crystal	case	functional	remark	segregation energy at the most favourable site relative to the corresponding bulk CoSi2 site, negative if bound [eV]
Mn_Si substitution at the Σ11 (113)[1-10] STGB in CaF2-type CoSi2	number of solute atoms per unit GB area = 1.07 nm⁻²	DFT (r2SCAN)	not checked against measurements	-0.69